Calculated properties

formula; symmetry; case; theory; remark; result
β-Si3N4; -; As replacing N, 6h N site, q = -2, As off-site, no free-carrier scattering, 1×10²⁰ cm⁻³; r2SCAN + T-matrix and Boltzmann transport; "this method missed its lab check on dopants that give free carriers; the defect's scattering is probably a little low; may not be converged in the phonon mesh; this method makes the pure crystal's conductivity far too high"; "in-plane (⊥ c) lattice thermal conductivity at 300 K 52.9 W m-1 K-1; phonon thermal conductivity parallel to the c-axis at T = 300 K 81.5 W m-1 K-1"
monoclinic Ga2O3; -; C replacing O, 3-coordinated O site (two tetrahedral Ga neighbors), q = -1, 1 unpaired electron(s), free-carrier scattering excluded, 1e20 cm^-3, isotropic average; r2SCAN + T-matrix and Boltzmann transport; "this method missed its lab check on dopants that give free carriers; the defect's scattering is probably a little low; leaves out scattering by the defect's spin or reorientation"; "κL (300 K, boundary MFP 20 nm) 5.81 W m-1 K-1; κL (300 K, boundary MFP 100 nm) 9.53 W m-1 K-1; κL (300 K, boundary MFP 1000 nm) 14.5 W m-1 K-1"
ZnO; -; Co replacing Zn, q = +1, S = 4/2, without phonon–carrier scattering, orientational average; r2SCAN + T-matrix and Boltzmann transport; "this method missed its lab check on dopants that give free carriers; the defect's scattering is probably a little low; leaves out scattering by the defect's spin or reorientation; the change in the bonds probably reaches beyond the atoms calculated"; "phonon thermal conductivity at 300 K and a defect density of 1 × 10¹⁷ cm⁻³ 48.1 W m-1 K-1; lattice thermal conductivity (LTC) with 1 × 10^18 defects/cm^3 at T = 300 K 48.0 W m-1 K-1; κL at 300 K with 1 × 10¹⁹ defects/cm³ 47.6 W m-1 K-1; lattice thermal conductivity (LTC) with 1 × 10^20 defects/cm^3 at T = 300 K 43.7 W m-1 K-1; lattice thermal conductivity κL (300 K, 1e21 defects/cm³) 28.2 W m-1 K-1"
3C-SiC; F-43m; Cr on C's site, charge +2, 2 unpaired electrons, Cr relaxed off the site, like an interstitial beside a vacancy, no free-carrier scattering; PBEsol (partly with r2SCAN force constants) + T-matrix and Boltzmann transport; "the same calculation in r2SCAN missed its lab check on dopants that give free carriers; the defect's scattering is probably a little low; leaves out scattering by the defect's spin or reorientation; may not be converged in the phonon mesh; from a small supercell, whose images affect the defect strongly; the force constants are rough; sensitive to a small gap between the defect's levels"; "phonon thermal conductivity at 300 K and a defect density of 1 × 10¹⁷ cm⁻³ 479 W m-1 K-1; lattice thermal conductivity (LTC) with 1 × 10^18 defects/cm^3 at T = 300 K 446 W m-1 K-1; κL at 300 K with 1 × 10¹⁹ defects/cm³ 306 W m-1 K-1; lattice thermal conductivity (LTC) with 1 × 10^20 defects/cm^3 at T = 300 K 125 W m-1 K-1"
rhombohedral ZnInGaO4; R3m; Na replacing In, ordered cell, neutral defect density 1e20 cm⁻³; HSE06 (partly with r2SCAN force constants) + T-matrix and Boltzmann transport; "the same calculation in r2SCAN missed its lab check; the real, disordered material conducts heat much less well"; "in-plane (⊥ c) lattice thermal conductivity at 300 K 18.5 W m-1 K-1; phonon thermal conductivity parallel to the c-axis at T = 300 K 13.6 W m-1 K-1"
GaN; -; Pb replacing Ga, charge state -1, free-carrier scattering neglected, defect concentration 1 × 10²⁰ cm⁻³, directionally averaged; r2SCAN + T-matrix and Boltzmann transport; this method missed its lab check on dopants that give free carriers; lattice thermal conductivity κL at 300 K in the mass-only approximation for defect scattering 105 W m-1 K-1